[rev-vdW-DF2] SiF₂I adsorbed on Si-terminated t-MoSi₂(112) (remark: some starts fell apart, so it may be short-lived): minimum Si-Si bond length between adsorbate and surface = 2.34 Å, length of the longest F-Si bond within the adsorbed species = 1.61 Å, length of the Si–I bond in the adsorbed state = 2.48 Å
[rev-vdW-DF2] SiFCH₃ adsorbed on Si-terminated t-WSi₂(112): minimum Si-Si bond length between adsorbate and surface = 2.29 Å, d(Si_ads–W_surf), shortest = 2.57 Å, length of the C–H bond in the adsorbed state = 1.10 Å, length of the C–Si bond in the adsorbed state = 1.87 Å, length of the Si–F bond in the adsorbed state = 1.63 Å
[rev-vdW-DF2] SiF* on Si-terminated TaSi₂(101̄2): minimum Si-Si bond length between adsorbate and surface = 2.39 Å, d(Si_ads–Ta_surf), shortest = 2.65 Å, length of the F–Si bond in the adsorbed state = 1.62 Å
[rev-vdW-DF2] SiH₂Cl on Ni/Si-terminated NiSi(111) with 1.7 preadsorbed CH₂CHCH₂ per nm², cell cross-section 1.16 nm^2: minimum Si-Si bond length between adsorbate and surface = 2.35 Å, length of the longest Si-H bond within the adsorbed species = 1.50 Å, length of the Si–Cl bond in the adsorbed state = 2.10 Å